Computed values

| crystal | system | method | remark | result |
|---|---|---|---|---|
| H3PO4-assisted hydrolysis of the Si–O bond in the SiO2 cluster model Si(OSiH3)2(OH)-OH in aqueous solution | 3 further explicit waters, etchant at 1 mol/L, associative path | LC-ωPBE-D3(BJ)/SMD//B3LYP-D4 | this method missed its lab check | Gibbs free energy barrier at 25 °C (largest rise from the reactants or any preceding minimum) 74.8 kJ mol⁻¹; lg(k/s⁻¹) per bond from Eyring theory at 25 °C and c(etchant) = 1 mol/L -0.3 |
| aqueous cleavage of the Si-C bond of SiF3-C≡CH (a cluster model of a low-k film, as made or after a plasma) by acid hydrolysis with H3O⁺ | 3 further explicit waters, etchant at 1 mol/L, associative path | ωB97M-V/SMD//B3LYP-D4 | this method missed its lab check; probably too high, as the hydronium must stay beside the bond | Gibbs free energy barrier at 25 °C (largest rise from the reactants or any preceding minimum) 126.0 kJ mol⁻¹; lg(k/s⁻¹) per bond from Eyring theory at 25 °C and c(etchant) = 1 mol/L -9.3; Eyring log(k2/M⁻¹ s⁻¹) per bond at 25 °C and infinite dilution -9.3 |